Simulation summary

3C-silicon carbide (F-43m), point defect F_C, 3C polytype, charge +2, spin 1/2, about C3v symmetry, nucleus: Si with 3 C at 1.81 to 1.82 Å, with the most spin, mean of 3 alike | r2SCAN on HSE06 geometries (remark: probably depends on the cell's size) | integrated spin magnetization in the atom's Voronoi volume 0.095 electrons
monoclinic hafnium oxide (P21/c), point defect La_Hf, charge 0, spin 1/2, about C1 symmetry, nucleus: Hf with 7 O at 2.02 to 2.29 Å, 3.89 Å from the atom with the most spin | r2SCAN on HSE06 geometries | integrated spin magnetization in the atom's Voronoi volume 0.004 electrons
diamond cubic Si (Fd-3m), Zn on Si's site next to interstitial F, charge +1, spin 1, about Cs symmetry, nucleus: Si with 3 Si at 2.32 to 2.34 Å and 1 Zn at 2.42 Å, 4.2 Å from the atom with the most spin, mean of 2 alike | r2SCAN on HSE06 geometries (remark: the ground state is unsure; not fully relaxed; sensitive to the k-mesh) | integrated spin magnetization in the atom's Voronoi volume 0.191 electrons